Computed values

PW91 run on monoclinic ordered Sn0.25Ge0.125Si0.625 [Pm, monoclinic], point defect Cu_i^{0}, 32-atom supercell, elemental reference states (remark: doubtful: it includes the strain energy of another functional's geometry) finished: defect formation energy = 1.41 eV
MACE-MPA-0 (machine-learned potential) run on Hf2Ti2CN3 [Pmm2], neutral Hf vacancy (site 1 of 2), 32-atom cell, from the pure elements finished: defect formation energy = 4.48 eV
r2SCAN run on CdBiO2Br [P21/m], neutral Cd interstitial, 30-atom cell, from the pure elements (remark: doubtful: it includes the strain energy of another functional's geometry) finished: defect formation energy = 2.33 eV
PBE+D3 run on orthorhombic BaO3Sn [Cmmm, orthorhombic], point defect V_O^{0} (site 2 of 2), referenced to the elemental phases, 30 atoms per supercell, biaxial ε∥ = -1.2% in (110) (remark: doubtful: it includes the strain energy of another functional's geometry) finished: defect formation energy = 3.50 eV